r2SCAN+rVV10 predicts that Ag(111) on LaInO3(100) (orthorhombic perovskite structure) has an interfacial separation of 2.09 Å.
r2SCAN+rVV10 predicts that rhombohedral Al6Ge5(10-11) with a hexagonal GaN(11-20) overlayer has an ideal work of separation (W_sep) of 1.98 J m⁻², a shortest film–substrate distance of 1.85 Å and a dipole potential step across the interface of 0.07 eV.
r2SCAN+rVV10 predicts that orthorhombic YF3(010) with an orthorhombic ScGe(111) overlayer has a shortest film–substrate distance of 2.11 Å and a dipole potential step across the interface of 0.68 eV.
r2SCAN+rVV10 gives monoclinic SrBi2O4(100) with a rhombohedral RbSmSe2(10-14) overlayer an ideal work of separation (W_sep) of 0.38 J m⁻², a shortest film–substrate distance of 2.51 Å and a dipole potential step across the interface of 0.48 eV.
r²SCAN gives the a-Pr0.5Si0.5O1.07N0.46/GaN interface (remark: a learned potential made the glass) a mass density of the insulator of 4.912 g/cc and an ε∞ of the gate dielectric of 3.836.
r2SCAN+rVV10 gives the interface between Re(0001) and HfO2(101) (tetragonal zirconia structure) (remark: this method failed a lab check: a work of adhesion's change between two substrates) a separation work of 1.51 J m⁻², an interfacial work of adhesion (bounded above by 2γ of the metal) of 1.51 J m⁻² and a contact angle θ of 122 degrees.
r2SCAN+rVV10 predicts that P-3m1 Ag2F(01-11) on F-43m InP(110) has a shortest film–substrate distance of 2.13 Å and a dipole potential step across the interface of -0.11 eV.
HSE06 + SOC gives the interface of ZnSe with Zn0.6875Mg0.3125S0.0625Se0.9375, strained to ZnSe (001) an Ec(Zn0.6875Mg0.3125S0.0625Se0.9375) - Ec(ZnSe) of 0.034 eV, an Ev(ZnSe) - Ev(Zn0.6875Mg0.3125S0.0625Se0.9375) of 0.268 eV, a computed Eg(ZnSe) of 2.323 eV and a computed Eg(Zn0.6875Mg0.3125S0.0625Se0.9375) of 2.626 eV.
dielectric-dependent PBE0 predicts that the a-Sc2Si2O7/single-layer MoS2 interface (remark: a learned potential made the glass; this method failed its lab check) has a computed dielectric film band gap (Eg) of 7.461 eV.
r2SCAN+rVV10 predicts that Fm-3m Ca(100) on I41/a BaWO4(001) (remark: this method failed a lab check: work of separation) has an ideal work of separation (W_sep) of 1.24 J m⁻².
r2SCAN+rVV10 gives orthorhombic NdScO3(100) with a hexagonal Ti2AlC(0001) overlayer (remark: this method failed a lab check: work of separation) an ideal work of separation (W_sep) of 2.44 J m⁻².
r2SCAN+rVV10 predicts that cubic ScF3(100) with a cubic CoO(100) overlayer has an ideal work of separation (W_sep) of 0.35 J m⁻², a shortest film–substrate distance of 2.13 Å and a dipole potential step across the interface of -0.44 eV.
r2SCAN with HSE06 band edges gives TiRh3 on AlGaN2(000-1) (remark: this method failed its lab check) a barrier height ΦBn of 1.69 eV and a barrier height ΦBp of 2.50 eV.
r2SCAN with HSE06 band edges gives a crystalline V3TiN4/a-Al2O3 gate stack, with 4.5 O/nm² at the interface (remark: a learned potential made the glass; doubtful) a barrier height ΦBp of 2.951 eV.
r²SCAN gives AlN(0001) with an AuAl2 overlayer an interfacial energy σ of 2.12 J m⁻².
r2SCAN+rVV10 predicts that orthorhombic PbZrO3(011) with a hexagonal Ti(10-10) overlayer (remark: this method failed a lab check: work of separation) has an ideal work of separation (W_sep) of 3.41 J m⁻².
r2SCAN+rVV10 with HSE06 band edges predicts that cubic CdSe(100) on top of tetragonal LaCuOS(001) has an Ev(CdSe) - Ev(LaCuOS) of -0.69 eV and an Ec(CdSe) - Ec(LaCuOS) of -2.15 eV.
r2SCAN+rVV10 predicts that Fm-3m TiC(100) on F-43m BN(110) (remark: this method failed a lab check: work of separation) has an ideal work of separation (W_sep) of 0.45 J m⁻².
r2SCAN+rVV10 with HSE06 band edges gives orthorhombic SrBi2Ta2O9(100) on top of tetragonal ZnSiAs2(100) an Ev(SrBi2Ta2O9) - Ev(ZnSiAs2) of -2.20 eV and an Ec(SrBi2Ta2O9) - Ec(ZnSiAs2) of -0.16 eV.
r2SCAN+rVV10 predicts that cubic GaP(110) with an orthorhombic CaZrO3(010) overlayer has an ideal work of separation (W_sep) of 1.14 J m⁻², a shortest film–substrate distance of 1.98 Å and a dipole potential step across the interface of -1.79 eV.
r2SCAN+rVV10 gives single-layer GeSe/AuAl2(111) (remark: the sheet didn't stay whole) a work of separation without relaxation of 1.192 J m⁻², an interfacial spacing of 2.423 Å, a WF of the contact of 4.458 eV and a vacuum level (VL) shift due to the added sheet of -0.008 eV.
r2SCAN+rVV10 predicts that monoclinic Al2O3(100) with a hexagonal NbN(10-10) overlayer (remark: this method failed a lab check: work of separation) has an ideal work of separation (W_sep) of 1.95 J m⁻².
r²SCAN predicts that Si(110) with a C49-TiSi2 overlayer, with segregated Ga has an interfacial energy σ of 1.20 J m⁻².
r2SCAN+rVV10 with HSE06 band edges predicts that single-layer α-In2Se3 (octahedral In down)/TaN(110) (remark: the sheet didn't stay whole; this method failed a lab check: a barrier's change between two contacts, against spectra) has a barrier height ΦBn of -0.039 eV and a barrier height ΦBp of 1.577 eV.
a dielectric-dependent hybrid + SOC gives the interface of SrSnO3 with PbSnO3, strained to PbSnO3 (001) an Ev(SrSnO3) - Ev(PbSnO3) of -1.197 eV, a computed Eg(SrSnO3) of 4.177 eV and a computed Eg(PbSnO3) of 3.003 eV.
r2SCAN+rVV10 predicts that orthorhombic ZnCl2(010) with a tetragonal NbRu(101) overlayer has a shortest film–substrate distance of 2.37 Å and a dipole potential step across the interface of -0.34 eV.
r2SCAN+rVV10 with HSE06 band edges predicts that tetragonal Ba2ZrO4(110) on top of HfO2(010) [Pbca] has an Ev(Ba2ZrO4) - Ev(HfO2) of 0.84 eV and an Ec(Ba2ZrO4) - Ec(HfO2) of -0.56 eV.
r2SCAN+rVV10 with HSE06 band edges gives single-layer WSe2/TiC(100) (remark: this method failed a lab check: a barrier's change between two contacts, against spectra) a barrier height ΦBn of 0.984 eV and a barrier height ΦBp of 0.765 eV.
r2SCAN+rVV10 predicts that cubic HfN(100) with a tetragonal MoB(001) overlayer has an ideal work of separation (W_sep) of 3.93 J m⁻², a shortest film–substrate distance of 2.27 Å and a Φ(MoB) − Φ(HfN) of 2.47 eV.
r2SCAN+rVV10 gives TiAl(101) on Al-ended Ti2AlC(0001) (211 MAX structure) a separation work of 3.05 J m⁻², an interfacial work of adhesion (bounded above by 2γ of the metal) of 3.05 J m⁻², a contact angle θ of 61 degrees and an interfacial separation of 2.35 Å.
HSE gives TiC(111) contact to 4H-SiC(000-1) with interstitial Cl at the interface (3.05×10¹⁴ per cm²) (remark: a lone dopant may differ; an idealized interface; the same calculation in r2SCAN failed its lab check on Si and Ge) an interstitial impurity energy in bulk 4H-SiC relative to the main interface site of 3.87 eV, an energy at an interstitial site in the interface with respect to the main interfacial site of 0.00 eV and a ΔE (main interface site → interstitial site in bulk TiC) of -0.03 eV.
r2SCAN with HSE06 band edges predicts that a crystalline Ni3Os/a-ZrO2 gate stack (remark: a learned potential made the glass; doubtful) has a barrier height ΦBp of 3.134 eV.